First-principles data

1. AlIn$_{3}$Sc$_{2}$N$_{6}$ (Pmm2, orthorhombic), at 8 GPa: PET-MAD-S 1.6 (machine-learned potential) mean atomic volume 11.1 Å³ per atom
2. Mn$_{3}$Ho$_{2}$Sb$_{3}$O$_{14}$ (C2/m, monoclinic): PBE+U unit cell dimension a 12.53 Å, b-axis length 7.336 Å, c-axis length 7.233 Å, angle β between the conventional lattice vectors a and c 124.6 °
3. germanium(II) sulfide, ultrathin sheet, strained +0.5% along both in-plane axes: HSE06@PBE valence band maximum below the vacuum level 5.58 eV
4. Sn$_{2}$Sb$_{2}$Te$_{5}$ (P$\bar{1}$, triclinic), ordered, space group P$\bar{1}$, 50% unlike pairs: DFT (PBEsol) relative energy vs. Cm ordering -0.442 meV per atom